Computed values

Formula	Space group	Method	Result
Rb2Te3	No. 62	r²SCAN+rVV10	mean Bader charge on rubidium atoms 0.78 e; mean Bader charge on tellurium atoms -0.52 e
LiTlMg2Cl6	C2/c	r²SCAN+rVV10	mean Bader charge on lithium atoms 0.90 e; mean Bader charge on thallium atoms 0.76 e; mean Bader charge on magnesium atoms 1.73 e; mean Bader charge on chlorine atoms -0.85 e